formula	case	theory	remark	Co–N bond length [Å]	Co–C bond length [Å]	z coordinate relative to the highest non-hydrogen atom of the slab without adsorbate [Å]
bare Rh(111) slab	Co atom (bonded to N and 3 C) of intact adsorbed Co(CO)3(NO), coverage 1.01 per nm²	r2SCAN+rVV10	at best metastable, as a reacted form is lower	1.62	2.03	2.2